Computed values

Crystal	Symmetry	Case	Theory	Remark	Result
tetragonal Co1 Sn2	I4/mcm, tetragonal	+1.6% biaxial strain in the (100) plane	WC	-	density of states within about 0.2 eV of the Fermi energy 0.543 states/eV per atom
rhombohedral O3 Si1 Zn1	R32, rhombohedral	-1.5% biaxial strain in the (0001) plane	PBEsol	-	perpendicular strain ε⊥ along the (0001) normal 0.868 %
PtNi3O6	R3	-	r²SCAN	not the ground state	cell parameter a 4.990 Å; c 13.50 Å; density 7.995 g cm⁻³; mean NN distance 1.929 Å
rhombohedral As3 Ga7 P4	R3m, rhombohedral	-	GFN1-xTB (tight binding)	without LO-TO splitting	ω_max(Γ) 338 1/cm